When NaSrCaAu2 (space group P42/mnm) (elements: Ca and Sr) is calculated with DFT (r2SCAN), the energy of the cheapest swap of Ca and Sr is -0.03 eV.